Calculated properties

According to MACE-MPA-0 (machine-learned potential), MnZrO<sub>3</sub> (R3c, #161) has a V/N of 13 Å³ per atom.